Calculated properties

GeAsSe (space group Pnna), Al(i) defect
functional: DD-RSH-CAM
remark: this charge state isn't settled
shortest Al–Se bond length, q = +3: 2.42 angstrom
shortest Al–Se bond length, q = +1: 2.48 angstrom
shortest Al–Se bond length, q = -1: 2.42 angstrom
shortest Al–Se bond length, q = -3: 2.42 angstrom